formula & space group & system & theory & heat of formation [eV atom⁻¹] & observed \\
\hline
NbScGe & P4/nmm, tetragonal & - & DFT (r2SCAN) & -0.72 & - \\
Cu₂YKO₄ & P4/mmm, tetragonal & - & DFT (r2SCAN) & -1.89 & - \\
D019 Fe3Ge & P63/mmc & - & DFT (r2SCAN) & -0.04 & - \\
CdHg₄Te₅ & P3m1, trigonal & - & r²SCAN+rVV10 & -0.22 & - \\
potassium hexabromohafnate (K₂HfBr₆) & P2₁/c, monoclinic & - & r²SCAN+rVV10 & -1.83 & - \\
SrPtIn2 & Cmcm & - & DFT (r2SCAN) & -0.80 & - \\
HgPd₁₂Zr₃ & P4/mmm, tetragonal & - & DFT (r2SCAN) & -0.71 & - \\
Zr16PtAs15 & Im-3m & - & DFT (r2SCAN) & -1.26 & - \\
Zr₃Mg & Pm3̄m, cubic & - & r²SCAN+rVV10 & 0.05 & - \\
AgCuInGaTe4 & I-4 & - & HSE06+D3 & -0.32 & - \\
tin niobate (SnNb₂O₆) & Pnma, orthorhombic & - & DFT (r2SCAN) & -2.52 & - \\
Cu3NbO4 & I-42m & - & DFT (r2SCAN) & -1.35 & - \\
gallium arsenate (GaAsO₄) & C222₁, orthorhombic & - & r²SCAN+rVV10 & -1.67 & GaAsO4 (P3121): formation enthalpy = -240.6 kcal/mol, or -1.739 eV/atom (298 K) \\
Al₆CrHf & P4/mmm, tetragonal & - & DFT (r2SCAN) & -0.30 & - \\
Fe(SCN)2 & C2/m & - & r²SCAN+rVV10 & 0.11 & - \\
Zr₁₂CoCa₇O₃₂ & Cm, monoclinic & - & DFT (r2SCAN) & -3.45 & - \\
lithium carbide (Li₂C₂) & Immm, orthorhombic & - & r²SCAN+rVV10 & -0.07 & formation enthalpy = -13.9 kcal/mol \\
BiErO₃ & R3c, rhombohedral & - & DFT (r2SCAN) & -2.58 & - \\
zinc-blende manganese telluride & - & - & r²SCAN+rVV10 & -0.54 & MnTe (NiAs type, P63/mmc): formation enthalpy = -111.3 kJ/mol, or -0.5768 eV/atom \\
Sn₈MgPb₇Te₁₆ & Cm, monoclinic & - & HSEsol & -0.39 & - \\
CdSiAsP & I2₁2₁2₁, orthorhombic & - & DFT (r2SCAN) & -0.24 & - \\
wurtzite-derived Zn2SbN3 & Cmc21 & - & DFT (r2SCAN) & 0.02 & - \\
tantalum arsenide (TaAs) & I4₁md, tetragonal & - & DFT (r2SCAN) & -0.64 & - \\
Sn₁₆O₃₁S & Fmm2, orthorhombic & - & r²SCANh & -1.77 & - \\
bismuth orthoborate (BiBO₃) & P2₁/c, monoclinic & - & r²SCAN+rVV10 & -2.03 & - \\
SrLaMnTaO6 & P21 & - & DFT (r2SCAN) & -3.18 & - \\
As3TeSe6 & P21/m & - & r²SCAN+rVV10 & -0.03 & - \\
Ga₃Co₂Mn & P4/mmm, tetragonal & ISPIN = 1 & DFT (r2SCAN) & 0.01 & - \\
InMg₂N & P6₃/mmc, hexagonal & - & hybrid DFT (HSE06) & -0.47 & - \\
Al₇Ga₈ZnAg₁₆Te₃₂ & I4̄, tetragonal & - & r²SCAN+rVV10 & -0.34 & - \\
Zr₃₂C₁₆O₁₂Cl & P2/m, monoclinic & ISPIN = 1 & DFT (r2SCAN) & -1.69 & - \\
gallium (Ga) & Fm3̄m, cubic & ISPIN = 1 & DFT (r2SCAN) & 0.14 & - \\